First-principles data

Crystal; Space group; System; Method; Result
thallium gadolinium oxide (Tl₅Gd₃O₁₂); P3̄m1, no. 164; -; r²SCAN; volume 15.3 Å3/atom
Ge3MoO8; C2/m; (201) surface; r²SCAN; surface formation energy 1.19 J m-2
intermetallic BaTi₄Cu₂; P4/mmm, no. 123; -; r²SCAN; E_f -0.07 eV per atom
ZrTi2Se6; P-31m; -; r2SCAN+rVV10; magnetic moment 0.00 μ_B/atom
CaCu3O4; Pm-3n; -; r2SCAN+U; E_f -1.45 eV per atom
europium tantalum sulfide (EuTa₂S₆); P2₁/c, no. 14; -; r²SCAN; volume 22.9 Å3/atom
titanium indium carbide (TiInC); Pmmn, no. 59; -; r²SCAN; volume 15.4 Å3/atom
Cr5O12; R-3c; -; r2SCAN+U; "maximum atomic magnetic moment μ_max 2.26 μB; spontaneous magnetization 0.00 T; FM stabilisation energy against the most favourable competing order -23 meV per magnetic atom"
intermetallic Nb₂Tc; I4/mmm, no. 139; compare: elements; RPBE; "GGA-RPBE atomic volume 17.09 Å3/atom; RPBE formation energy -0.270 eV per atom"
lutetium indium gallium oxide (LuInGa₂O₆); Pbca, no. 61; -; r²SCAN; "calculated density 6.71 g/cm³; E_coh per atom 5.40 eV per atom"
intermetallic W₃Co₂Al; P4/mmm, no. 123; -; r²SCAN; E_f -0.08 eV per atom
calcium gallium arsenide (Ca₄Ga₅As); Cm, no. 8; -; r²SCAN; magnetic moment 0.03 μ_B/atom
titanium tin oxide (Ti₂SnO₆); C2/c, no. 15; -; r2SCAN+rVV10; calculated min. direct gap 3.09 eV
magnesium manganese rhodium phosphide (MgMn₂Rh₂P₄); P2₁/m, no. 11; -; r2SCAN+rVV10; volume 14.8 Å3/atom
magnesium manganese bismuth telluride (Mg₄MnBi₂Te₂); P3m1, no. 156; -; r2SCAN+rVV10; "calculated density 5.17 g/cm³; energy above the convex hull of competing phases 76 meV per atom; E_coh per atom 2.82 eV per atom"
CuAuCrO5; Cmc21; -; r2SCAN+U; E_f -0.93 eV per atom